Simulation summary

When the (100) surface of MgScSe2I [I-4m2] (4.3 Å film) is calculated with MACE-MPA-0 (machine-learned potential), the E_surf is 0.17 J/m^2.
When the (010) surface of Al6P2As3Sb [Cm] (12.1 Å film) is calculated with PBEsol (remark: doubtful: it includes the strain energy of another functional's geometry), the E_surf is 0.74 J/m^2.
We ran PET-OMat-S (machine-learned potential) on the (100) surface of Mg2SnSiN4 [I-4] (7.1 Å film) and found that its E_surf is 2.65 J/m^2.
When the (11-20) surface of PtCoO2 [R-3m] (7.0 Å film) is calculated with PET-OMat-S (machine-learned potential), the E_surf is 1.33 J/m^2.
We ran PBE on the (110) surface of chalcopyrite ZnSnP2 [I-42d] (8.0 Å film) and found that its E_surf is 0.72 J/m^2.
When PtZn(001) surface [P2₁3, #198] (9.7 Å thick film) is calculated with PBE (remark: doubtful: it includes the strain energy of another functional's geometry), the E_surf is 1.24 J/m^2.
We ran WC on delta-tungsten mononitride(112̄0) surface [P6̄m2, #187] (11.5 Å thick film) (remark: doubtful: it includes the strain energy of another functional's geometry) and found that its E_surf is 2.20 J/m^2.
We ran PBE on ordered W₀.₅Mo₀.₅Si₂(100) surface [C2/m, #12] (11.7 Å thick film) (remark: doubtful: it includes the strain energy of another functional's geometry) and found that its E_surf is 2.51 J/m^2.
We ran MACE-MPA-0 (machine-learned potential) on CoVSi(110) surface [F4̄3m, #216] (15.3 Å thick film) and found that its E_surf is 2.06 J/m^2.
We ran PBE on ordered In₀.₅Al₀.₅N(010) surface [Pmn2₁, #31] (11.8 Å thick film) and found that its E_surf is 3.14 J/m^2.
We ran PBE on Zr₂HfCN₂(101̄0) surface [P3̄m1, #164] (11.2 Å thick film) (remark: doubtful: it includes the strain energy of another functional's geometry) and found that its E_surf is 2.77 J/m^2.
We ran PBE on ZrHf₂C₃(101̄0) surface [P3̄m1, #164] (11.3 Å thick film) (remark: doubtful: it includes the strain energy of another functional's geometry) and found that its E_surf is 3.91 J/m^2.
We ran LDA on the (001) surface of Zr2GeSi3 [C2/m] (22.3 Å film) (remark: doubtful: it includes the strain energy of another functional's geometry) and found that its E_surf is 1.59 J/m^2.
We ran PBEsol on ordered Ta₀.₅Nb₀.₅N(101̄0) surface [P3̄m1, #164] (10.0 Å thick film) and found that its E_surf is 2.35 J/m^2.
We ran PBEsol on the (100) surface of SnPb2Se2Te [Immm] (4.3 Å film) and found that its E_surf is 0.24 J/m^2.
When Si₅C₃Ge₂(100) surface [C2, #5] (3.8 Å thick film) is calculated with PBE (remark: doubtful: it includes the strain energy of another functional's geometry), the E_surf is 1.45 J/m^2.